short-circuited Mo(111)/Pca2_1-Hf0.5Zr0.5O2(001)/Mo(111) heterostructure, 8 cation planes thick, ordered alloy, bcc Mo strained to fit the film, abrupt single-domain model, polarization counted from cubic fluorite, planes counted from the interface that the polarization points away from
functional: r2SCAN+rVV10
remark: not checked against measurements; the electrode is strained by up to 6.3%; an electrode reconstructed
out-of-plane polar cation–anion displacement in cation layer 2: 0.33 Å
out-of-plane polar cation–anion displacement in cation layer 3: 0.33 Å
out-of-plane polar cation–anion displacement in cation layer 4: 0.34 Å
out-of-plane polar cation–anion displacement in cation layer 5: 0.34 Å
out-of-plane polar cation–anion displacement in cation layer 6: 0.35 Å
out-of-plane polar cation–anion displacement in cation layer 7: 0.37 Å